Within HSE06 hybrid DFT, Cu<sub>3</sub>S<sub>2</sub> [R32, rhombohedral] is found to have a calculated VBM–CBM gap of 0.00 eV.
Within HSE06 hybrid DFT, CrAu<sub>2</sub>O<sub>2</sub> [P-3m1, trigonal] (on the lattice of Ag2CrO2) is found to have a calculated VBM–CBM gap of 0.00 eV.
AlIn<sub>2</sub>P<sub>2</sub>As [I-4m2, tetragonal] (+1.6% biaxial strain in the (001) plane, other dimensions held) was studied in r2SCAN meta-GGA, where its calculated VBM–CBM gap equals 1.20 eV.
Within HSEsol, Cu<sub>5</sub>Pd<sub>3</sub> [Cmmm, orthorhombic] (+2.4% uniaxial strain along [001], other dimensions held) is found to have a calculated VBM–CBM gap of 0.00 eV.
When unstrained MnB2 (P6/mmm) is measured, the band gap is 0 eV (a metal, no gap). AlB2-type manganese diboride (+3.38% shear strain between [0001] and [11-20]) was studied in r2SCAN meta-GGA, where its calculated VBM–CBM gap equals 0.00 eV.
B<sub>3</sub>AlAsSb<sub>3</sub> [P3m1, trigonal] was studied in HSE12s, where its calculated VBM–CBM gap equals 0.00 eV.
Within HSE06 hybrid DFT, Al<sub>2</sub>Ga<sub>3</sub>TlP<sub>6</sub> [P3m1, trigonal] is found to have a calculated VBM–CBM gap of 1.30 eV.
Within SCAN, NaRbTe [P4/nmm, tetragonal] is found to have a calculated VBM–CBM gap of 2.47 eV.
Sc<sub>3</sub>K<sub>3</sub>Se<sub>2</sub>STe<sub>3</sub> [Cm, monoclinic] (+1.6% uniaxial strain along [100], other dimensions held) was studied in HISS, where its calculated VBM–CBM gap equals 2.01 eV.
Within HISS, Sn<sub>2</sub>Pb<sub>3</sub>S<sub>4</sub>Se [R3m, rhombohedral] (-1.6% biaxial strain in the (0001) plane) is found to have a calculated VBM–CBM gap of 0.15 eV.
Within TASK, Al<sub>2</sub>Ag<sub>2</sub>SSe<sub>3</sub> [C2, monoclinic] is found to have a calculated VBM–CBM gap of 2.95 eV.
FeVSb [P6<sub>3</sub>/mmc, hexagonal] (+3% uniaxial strain along [1-100]) was studied in HSE06 hybrid DFT, where its calculated VBM–CBM gap equals 0.00 eV.